{"compound": "zircon-type ZrSiO4", "system": "V_Si, μ_tot(q = -1) = 1 μB, μ_tot(q = -2) = 0 μB, q = -2 in a metastable atomic configuration", "method": "HISS", "remark": "one charge is never the lowest (negative U); such values missed their lab check", "vertical luminescence energy for conduction-band electron capture, initial defect charge -1 [eV]": 1.10, "optical ionization energy (vertical) for electron detrapping from charge -2 [eV]": 5.34, "Eem^vert (h⁺ capture, initial q = -2) [eV]": 2.08, "vertical valence-band-to-defect transition energy, initial charge -1 [eV]": 6.32}
{"compound": "bare (110)-oriented GaAs substrate", "system": "etch step CH3Cl(g) → CH3 (on 1 As) + Cl (on 1 Ga) (CH3Cl breaking its C-Cl bond), simulation cell of 1.35 nm²", "method": "r²SCAN+rVV10", "remark": "charges from the smooth valence density", "q_Bader(reacting Ga) at the TS [e]": 0.81, "q_Bader(reacting As) at the TS [e]": -0.60, "q_Bader(reacting C) at the TS [e]": -0.10, "q_Bader(reacting Cl) at the TS [e]": -0.45}
{"compound": "Ge–H bond oxidation in Ge(GeH3)3-H (germanium cluster model) by aqueous H2SO5", "system": "3 extra waters included explicitly, relative to the preassociated etchant at 1 M, single-step oxidation path", "method": "ωB97M-V/C-PCM//B3LYP-D4", "remark": "this method missed its lab check; probably too high, as this functional overestimates saddles with a long O-O bond", "ΔGTS vs. isolated reactants (Ge–O + H–O formation, Ge–H + O–O scission, T = 25 °C) [kJ mol⁻¹]": 148.4}
{"compound": "AlN(10-10), outermost Al atoms each bonded to one NH2, outermost N atoms each bonded to one H", "system": "reaction N-AlMe(OiPr)* + NH2 → N-Al(NH2)(OiPr)* + Me (ligand's substitution by a radical; following N-H* + AlMe2(OiPr) → N-AlMe(OiPr)* + CH4; the grafted Al is bonded to one N and one NH2 of the surface), A = 0.93 nm² per surface cell", "method": "r²SCAN+rVV10", "R(Al-N) in the transition-state geometry, new bond [Å]": 1.89, "d(Al–C) at the TS (bond cleaved) [Å]": 2.77, "lower bound on the magnitude of the imaginary frequency at the transition state [cm-1]": 185}
{"compound": "Ni3Si", "space_group": "Pm-3m", "system": "L12 structure, in tension along [111], other stresses relaxed", "method": "r2SCAN meta-GGA", "remark": "past the first instability in r2SCAN", "tensile Cauchy stress σ at a strain of 25% [GPa]": 33.8, "tensile Cauchy stress σ at a strain of 27.5% [GPa]": 33.1}
{"compound": "ZrO2(-111) (monoclinic, hydroxylated, 2.3 terminal OH + 2.3 bridging OH + 2.3 H2O per nm²)", "system": "C atom (in C2H5Zn; bonded to 3 H and C) of the adsorbed product of the step O-H* + ZnEt2 → O-ZnEt* + C2H6, 0.75 nm⁻² coverage", "method": "PBEsol ΔSCF on r²SCAN+rVV10 geometries", "remark": "its lab check passed, but had no case like this; the product may have lower forms", "C 1s binding energy (referenced to the vacuum level of the adsorbate-free surface, calibrated to one measured line) [eV]": 289.40}
{"compound": "Gd-doped tetragonal (P42/nmc) Hf0.25Zr0.75O2 with Gd on 6.25% of cation sites and compensating vacancies on 1.56% of O sites", "system": "zero external stress, random alloy modelled by one Zr23Hf7Gd2O63 SQS", "method": "DFT (PBEsol)", "remark": "not checked against measurements", "mean optical dielectric constant": 5.42}
{"compound": "hafnon (hafnium orthosilicate)", "system": "Si_Hf–N_O, charge -2, spin 1/2, about C1 symmetry, nucleus: O with 2 Si at 1.65 to 1.79 Å and 1 Hf at 2.22 Å, 1.79 Å from the atom with the most spin", "method": "r²SCAN on HSE06 geometries", "remark": "in a test radical the isotropic part was over 25% off the all-electron value", "a_iso(¹⁷O) [MHz]": -20.6, "electron–nuclear dipolar coupling constant T for ¹⁷O (A∥ = A_iso + 2T) [MHz]": -6.25}